We ran BEEF-vdW on rescaled rev-vdW-DF2 geometries on an interstitial Cl atom beneath the Ru(0001) surface (1.7 Cl atoms/nm², most stable site 2.15 to 4.3 Å deep) (remark: the same calculation in rev-vdW-DF2 missed its lab check on pure metals; metastable, as a structure with a displaced host atom lies over 1 eV lower) and found that its ΔE_abs(Cl) vs. HCl(g) − ½ H₂(g) (< 0 exothermic) is 7.37 eV and its energy difference ΔE with respect to Cl at the surface adsorption site is 8.82 eV. We ran r²SCAN+rVV10 on rescaled rev-vdW-DF2 geometries on an interstitial N impurity in the subsurface of Mo(321) (stepped) (1.8 N atoms/nm², most stable site 2.15 to 4.3 Å deep) (remark: the same calculation in rev-vdW-DF2 missed its lab check on pure metals) and found that its E_abs(N) vs. NH₃(g) − 3/2 H₂(g) (exothermic if < 0) is 1.30 eV and its energy difference ΔE with respect to N at the surface adsorption site is 2.01 eV. We ran BEEF-vdW on rescaled rev-vdW-DF2 geometries on an interstitial O atom beneath the Rh(110) surface (1.6 O atoms/nm², most stable site 2.15 to 4.3 Å deep) (remark: the same calculation in rev-vdW-DF2 missed its lab check on pure metals) and found that its absorption energy (μ_O = E(H₂O) − E(H₂), gas-phase references, exothermic negative) is 3.52 eV and its energy difference ΔE with respect to O at the surface adsorption site is 3.21 eV.